Simulation summary

Q: What does r2SCAN give for VMnAs (space group #129)?
A: The calculated bandgap energy is 0.00 eV.

Task: estimate the M06-SX result for CdLa₂VO₆ (space group #148) (at the lattice parameters of MgLa₂VO₆).
Answer: calculated bandgap energy 3.44 eV

Task: estimate the PBEsol result for half-Heusler ErPtBi (ε_biax = +2% in the (001) plane, all other strains zero).
Answer: calculated bandgap energy 0.00 eV

Q: What does LDA give for orthorhombic KNbO₃ (biaxially strained by +1.6% in the (010) plane)?
A: The calculated bandgap energy is 2.03 eV.